DFT results

We ran r2SCAN+rVV10 on LaCeH2I4 in P-6m2 and found that its energy above hull is 4 meV/atom, its cohesive energy is 3.85 eV/atom and its density is 5.55 g/cm³.